Computed values

BaPt (space group Fm-3m, No. 225)
functional: DFT-PBE
density: 8.29 g/cm³
energy above competing phases: 148 meV/atom
cohesive energy: 4.36 eV/atom